First-principles data

When aniline adsorbed on bare Ge(100), with buckled dimers (p(2×2)) (non-dissociative adsorption, θ = 0.78 nm⁻²) is calculated with HSE06-D3//r²SCAN+rVV10 (remark: the same calculation in r2SCAN+rVV10 missed its lab check), the Ead (negative values indicate attraction to the surface) is -1.42 eV.
When gaseous ZrCl4(OMe2) (name: tetrachloro(dimethyl ether)zirconium) is calculated with ωB97X-D3(BJ), the vibrational zero-point energy is 2.397 eV.
We ran rev-vdW-DF2 on r²SCAN+rVV10 geometries on Se/h-BN (one atom on a free-standing monolayer with a single B vacancy) (remark: r2SCAN+rVV10 missed the one such barrier measured; only between two bound sites, not for getting free; leaving the opening costs more; partly strain, at r2SCAN+rVV10's lattice constant) and found that its energy barrier from its landing spot through the sheet to the opposite side is 3.37 eV.
We ran CCSD(T)//ωB97X-D3(BJ) on the electron-induced heterolytic cleavage GaHCl → GaH⁺ + Cl⁻ in the gas phase (remark: not checked against measurements) and found that its thermochemical onset at 0 K is 7.81 eV.